When a pair made of an interstitial H atom and W-site Mo in 2H-WSe2 (2H, lattice at experimental values, defect charge 0, symmetry C2v) is calculated with RPBE, the mean distance from H to 2 W neighbours (for the defect's H, 72-site cell, one k-point) is 1.888 Å.